Calculated properties

At the DFT-PBEsol level, Ni2Zn2Ge in #164 shows a cell volume per atom of 13 Å³ per atom.